[r2SCAN] Cu3Pt5Li(2-1-12) slab (space group P-31m, trigonal): E_vac − E_F = 5.10 eV
[r2SCAN] Sn4ZnPt5Pd4Sc5(11-20) slab (space group P3m1, trigonal): E_vac − E_F = 4.34 eV
[r2SCAN] GaZnNi2(3 3 1) slab (space group Fm-3m, cubic), non-spin-polarized: E_vac − E_F = 4.65 eV
[r2SCAN] Cu6InGe (space group P4/mmm), (111) surface: E_vac − E_F = 4.57 eV
[r2SCAN] Ga3Ni5Ba(0 1 0) slab (space group Pmma, orthorhombic), non-spin-polarized: E_vac − E_F = 1.38 eV
[r2SCAN+rVV10] antiperovskite InLa3O(1 1 1) slab: E_vac − E_F = 3.26 eV
[PBEsol] Hf2N2Te(10-12) slab (space group P-3m1, trigonal): E_vac − E_F = 4.63 eV
[r2SCAN+rVV10] YO(10-14) slab (space group R-3m, rhombohedral): E_vac − E_F = 3.85 eV
[r2SCAN] Tc2Mo2Ti3(21-37) slab (space group R-3m, rhombohedral): E_vac − E_F = 3.87 eV
[r2SCAN+rVV10] IrAc2N3(0 0 1) slab (space group Immm, orthorhombic), alternate slab termination: E_vac − E_F = 4.19 eV
[r2SCAN] Ga3Ta2Zr3C(10-10) slab (space group P63/mcm, hexagonal): E_vac − E_F = 4.96 eV
[r2SCAN] Rh3Ni2Ta10(1 0 0) slab (space group Pnnm, orthorhombic), non-spin-polarized: E_vac − E_F = 4.41 eV
[r2SCAN+rVV10] Ac3IrC4 (space group C2/m), (001) surface: E_vac − E_F = 2.60 eV
[r2SCAN] Sc2NiGe6 (space group Cmmm), (130) surface, no spin: E_vac − E_F = 4.67 eV
[r2SCAN] NiPSe (space group Pbca), (001) surface, no spin: E_vac − E_F = 4.98 eV
[r2SCAN] Pb4Pt3Ir(0 1 1) slab (space group P21/m, monoclinic): E_vac − E_F = 4.27 eV